Ba3Mg2O14Si4Sr (space group Cm, monoclinic) / PBEsol / formation energy referenced to the P-421m phases of Ba2MgSi2O7 and Sr2MgSi2O7 0.973 meV per atom